First-principles data

At the SevenNet-0 (machine-learned potential) level, TaMoC₂ [P4/mmm] shows a bulk modulus B0 of 300 GPa.

At the PET-OMAD-S (machine-learned potential) level, ZrTa₃Nb₄N₈ [P3m1] shows a bulk modulus B0 of 292 GPa.

According to PBEsol, Y₂ScInN₄ [R3m] has a bulk modulus B0 of 180 GPa.

At the GFN1-xTB (tight binding) level, W3ReS2Se6 [P3m1] (remark: doubtful: it relaxed to a cell whose proportions differ from the given one's by over 8%) shows a bulk modulus B0 of 48 GPa.

At the PET-MAD-S 1.6 (machine-learned potential) level, W3Mo2N5 [P-6m2] shows a bulk modulus B0 of 315 GPa.

According to MACE-MPA-0 (machine-learned potential), Sr₂AlTaO₆ [P4/mmm] has a bulk modulus B0 of 161 GPa.

At the SevenNet-l3i5 (machine-learned potential) level, Sc₃AlN₄ [Pm] shows a bulk modulus B0 of 144 GPa.

According to MACE-MPA-0 (machine-learned potential), CdBe3S2Se2 [P3m1] (at 8 GPa) has a bulk modulus B0 of 102 GPa.

At the PBE level, Ba₂PbTiO₆ [Fm3̄m] shows a bulk modulus B0 of 131 GPa.

According to PBE+D3(BJ), CaMgNH [I4₁md] has a bulk modulus B0 of 73 GPa.

At the PET-OMat-S (machine-learned potential) level, MgSnN2 [P-6m2] shows a bulk modulus B0 of 131 GPa.

At the PET-OMAD-S (machine-learned potential) level, Ga₄SbN₃ [P4̄3m] shows a bulk modulus B0 of 117 GPa.

According to r2SCAN, Sc2AlN3 [Immm] has a bulk modulus B0 of 225 GPa.

At the PBEsol level, AgCuAl [C2/m] shows a bulk modulus B0 of 127 GPa.

At the PET-OMat-S (machine-learned potential) level, KPtS6I [P-31c] shows a bulk modulus B0 of 19 GPa.

According to MACE-MPA-0 (machine-learned potential), CaAl₂HfO₆ [P4/mmm] has a bulk modulus B0 of 190 GPa.